| crystal | space group | system | method | result |
|---|---|---|---|---|
| AlCCr2 | R-3m | (11-20) face, 7.0 Å film | PBEsol | density of states within about 0.2 eV of the Fermi energy 0.855 states/eV per atom; DOS spin polarization near E_F 18.02 %; maximum site-projected spin moment 2.064 μB |
| Pt3Au2 | R-3m | - | TASK | density of states within about 0.2 eV of the Fermi energy 0.898 states/eV per atom |